{"compound": "tetragonal (P42/nmc) phase of ZrO2 doped with Co on 9.38% of cation sites, with 4.69% of the O sites vacant for charge compensation", "system": "stress-free, one quasi-random Zr29Co3O61 cell", "method": "LDA", "remark": "not checked against measurements", "minimum pseudocubic lattice parameter [Å]": 5.014, "intermediate pseudocubic lattice parameter [Å]": 5.020, "pseudocubic long-axis length [Å]": 5.075}
{"compound": "dangling bond on a Ga atom back-bonded to two As and one O, near the interface between Al2O3 and In0.5Ga0.5As(001) terminated by cations", "system": "0.5 Å into the In0.5Ga0.5As from interface 1, the upper cation-terminated (001) face of In0.5Ga0.5As against Al2O3, total charge 0, reaction: Ga-H → bare Ga + H in a nearby bond", "method": "HSE06", "remark": "one path at one site in one model; the bonds that change differ from those named; the products have a lower arrangement; not checked against measurements", "reverse reaction barrier [eV]": 0.46, "ΔE_rxn [eV]": 1.32}